- Bi3PtBa (No. 1), potassium dopant on a barium site, site fraction 1/6: r²SCAN energy of substitution 1.40 eV
- Al9Cu4Pt2 (No. 146): HSE12s density of states within about 0.4 eV of the Fermi energy 0.192 states/eV per atom
- orthorhombic lead chloride(1 1 0) surface, film thickness 3.6 Å: mTASK EA 1.70 eV
- AlMg2Ca3 (No. 10), neutral magnesium vacancy (next to 8 Ca and 6 Mg), relative to the pure elements, supercell of 48 atoms: r²SCAN+D3(BJ)-ATM (remark: doubtful: it includes the strain energy of another functional's geometry) E_form 0.92 eV
- ZrKSe2F(0 1 0) surface (No. 11), film thickness 5.7 Å: LDA (remark: doubtful: it includes the strain energy of another functional's geometry) surface energy per unit area 0.71 J m-2
- powellite (calcium molybdate), zinc dopant on a molybdenum site, site fraction 1/4: GGA-PBEsol (remark: doubtful: it relaxed to a cell whose proportions differ from the given one's by over 8%) energy of substitution 11.03 eV
- Nb2TiC3 (C2/m), neutral C vacancy (site 1 of 2), 36-atom cell: r²SCAN average outward movement of the atoms coordinating the defect site 0.110 Å, greatest distance moved by any host atom 0.126 Å
- Al2Ag2Ba (No. 139), neutral silver vacancy, supercell of 25 atoms: MS-B86bl density of states within about 0.4 eV of the Fermi energy 0.539 states/eV per atom
- PdCo4Sc5(1 0 1) surface (No. 123), film thickness 9.1 Å: LDA computed band gap 0.00 eV
- Hf4IrAs (P4/mcc), (101) surface, 4.2 Å film: LDA (remark: doubtful: it includes the strain energy of another functional's geometry) surface energy per unit area 2.06 J m-2
- Hf3MgN(1 1 0) surface (No. 63), film thickness 6.3 Å: r²SCAN density of states within about 0.2 eV of the Fermi energy 1.098 states/eV per atom
- AgAu5Sb (No. 123), neutral antimony vacancy, relative to the pure elements, supercell of 28 atoms: r²SCAN+rVV10 E_form 1.03 eV
- rock-salt PbTe (Fm-3m), Re substituting for Pb, 3.7% Re: GGA-PBEsol (remark: doubtful: the moment doesn't fit the electron count, so bands are partly filled on this k-mesh) net μ_spin per cell 1.881 Bohr magnetons, largest local magnetic moment (spin contribution) 1.069 Bohr magnetons
- Zn2Cd5Se7 (No. 160), bismuth dopant on a selenium site (site 3 of 7), site fraction 1/21: HSE06 energy of substitution 2.69 eV
- 1T-platinum diselenide, beryllium dopant on a platinum site, site fraction 1/9: rVV10 density of states within about 0.4 eV of the Fermi energy 0.299 states/eV per atom
- KLi2SbSe4 (I-42m), (100) surface, 10.5 Å film: LDA E_vac − E_VBM 5.83 eV
- PtAgBi2 (P-3m1), (10-10) surface, 3.8 Å film: BLYP (remark: doubtful: it includes the strain energy of another functional's geometry) surface energy per unit area 0.15 J m-2
- ZrLaGe (No. 129), neutral zirconium-on-lanthanum antisite defect, supercell of 24 atoms: r²SCAN+SOC density of states within about 0.4 eV of the Fermi energy 1.039 states/eV per atom
- Ca2Al2O5 (Ima2), W substituting for Al (4-fold site), 1 in 8: GGA-PBEsol (remark: doubtful) computed max. energy gap near EF 1.354 eV
- AlFe4Si3 (No. 123), indium dopant on an aluminum site, site fraction 1/4: LDA density of states within about 0.4 eV of the Fermi energy 0.556 states/eV per atom
- Sn4Ni2Pt (No. 166), neutral native tin interstitial, supercell of 28 atoms: HSE06 density of states within about 0.4 eV of the Fermi energy 0.283 states/eV per atom
- Ta5Nb2 (I4/mmm): r²SCAN+SOC density of states within about 0.2 eV of the Fermi energy 1.338 states/eV per atom
- YGaSe2 (R-3m): PET-OMat-S (machine-learned potential) bulk modulus B0 38 GPa
- ordered PbS0.125Te0.875 (No. 2), tin dopant on a lead site (site 2 of 4), site fraction 1/16: HSE06 (remark: doubtful: the cells may differ in a second way, such as a distortion that only some of them made, so their differences needn't come from the stated change) computed max. energy gap near EF 1.032 eV, computed ε(lowest unoccupied) − ε(highest occupied) 1.032 eV
- In4Ga2Se5S (P3m1): rVV10 computed ε(lowest unoccupied) − ε(highest occupied) 0.000 eV
- SrAu2SnS4 (I222), (100) surface, 6.5 Å film: vdW-DF2 (remark: doubtful: it includes the strain energy of another functional's geometry) surface energy per unit area 0.37 J m-2
- Zr4IrGa (I422), (100) surface, 13.2 Å film: r²SCAN-L electron work function 3.27 eV
- Al4B3P3As4 (No. 160), neutral phosphorus-on-arsenic antisite defect (site 4 of 4), supercell of 56 atoms: r²SCAN average outward movement of the atoms coordinating the defect site -0.069 Å, greatest distance moved by any host atom 0.069 Å
- TeSe2, atomically thin sheet: HISS computed max. energy gap near EF 1.053 eV, computed ε(lowest unoccupied) − ε(highest occupied) 1.053 eV
- Sn4AgPd2(10-11) surface (No. 166), film thickness 3.7 Å: r²SCAN+D3(BJ) surface energy per unit area 0.88 J m-2
- SrBaSeTe (No. 160): r²SCAN-L (remark: doubtful: it includes the strain energy of another functional's geometry) formation energy from the elements -2.12 eV per atom
- MgBaO2(1 0 0) surface (No. 129), film thickness 9.8 Å: r²SCAN EA 0.99 eV